DFT results

The (010) surface of CrRh2 [Cmcm] (6.8 Å film) was studied in r2SCAN+rVV10, where its surface energy equals 3.4 J m⁻².
Within GFN1-xTB (tight binding), a Cl dopant on a Se site ($\mathrm{Cl_{Se}}$) (site 1 of 2) in a sheet of Pt$_3$S$_2$Se$_4$ (1-in-12 replacement) (remark: doubtful) is found to have a computed widest gap in the density of states around E$_F$ of 0.665 eV.
Within r2SCAN meta-GGA, a Be dopant on a Co site ($\mathrm{Be_{Co}}$) in cubic Laves phase Co$_2$Ti (doped with 25% beryllium) is found to have a near-Fermi-level density of states (DOS, window half-width ≈ 0.4 eV) of 0.942 states/eV per atom.
ordered HfS$_{0.2}$Se$_{1.6}$Te$_{0.2}$ [Cm] was studied in DFT-LDA, where its computed band gap equals 0.2 eV.
Ni substituting for Pd in ZrPdIn5 [P4/mmm] (1 in 4) was studied in BEEF-vdW, where its near-Fermi-level density of states (DOS, window half-width ≈ 0.4 eV) equals 0.540 states/eV per atom.
A neutral P vacancy (next to 3 Ag, 1 Cd and 3 La) in LaAgCdP2 [P3m1] (45-atom cell, from the pure elements) was studied in r2SCAN+D3(BJ)-ATM, where its defect formation energy equals 2.9 eV.
Mg substituting for Na in NaGaO2 [I-42d] (1 in 8) was studied in r2SCAN meta-GGA, where its optical reflectance for 589 nm light equals 2.181 %, its n(589 nm) equals 1.344, its extinction coefficient at 589 nm equals 0.040, its n(193 nm) equals 1.699 and its extinction coefficient at 193 nm equals 0.432.
Within r2SCAN meta-GGA, a neutral vacant Si site ($\mathrm{Va_{Si}}$) (site 1 of 3) in ordered Si$_{0.5}$Ge$_{0.1}$Sn$_{0.4}$ [I-4m2] (supercell size: 30 atoms, reference: pure elements) is found to have a defect formation energy of 2.0 eV.
The (100) surface of CoRuSc$_6$ [I4/mmm] (8.9 Å thick) was studied in DFT (PBEsol), where its electron work function equals 3.5 eV.
Within DFT (PBEsol), the (100) surface of BaAl2S4 [P4/nbm] (15.3 Å film) is found to have a surface energy of 0.3 J m⁻².
Within DFT (PBEsol), In2SeS [P2/m] is found to have a transverse acoustic velocity v$_T$ in polycrystalline form of 1.846 km s⁻¹ and a Debye temperature from elastic constants of 210.5 K.
HgSn$_2$PbTe$_4$ [P2/m] was studied in DFT (PBEsol), where its bulk modulus K equals 47 GPa.
Within PET-OMAD-S (machine-learned potential), a Pb dopant on a Nb site ($\mathrm{Pb_{Nb}}$) in Nb$_2$C [P-3m1] (1-in-18 replacement) is found to have a substitution energy of 3.6 eV.
Within Stillinger-Weber (force field), CdS [P42/mnm] is found to have a second-order elastic constant C$_{44}$ of 32.01 GPa and a Poisson's ratio ν$_H$ in the Hill approximation of 0.283. As measured, CdS (P63mc) has a Poisson's ratio of 0.38.
Within HSE06 hybrid DFT, a La dopant on a Ca site ($\mathrm{La_{Ca}}$) (9-fold site) in CdCu$_2$Ca$_5$ [Fmmm] (1-in-20 replacement) is found to have a near-Fermi-level density of states (DOS, window half-width ≈ 0.4 eV) of 0.594 states/eV per atom.
Ag substituting for Ga (site 1 of 3) in Ga7Te10 [R32] (1 in 14) was studied in HSE06+SOC, where its computed widest gap in the density of states around E$_F$ equals 1.059 eV, its total spin magnetic moment of the cell equals 0.003 μ_B and its maximum spin magnetic moment on a single atom equals 0.002 μ_B.